Computed values

formula; symmetry; system; functional; calculated electronic band gap [eV]
PbPdHf; F-43m; at the lattice parameters of HfPdSn; r2SCAN; 0.37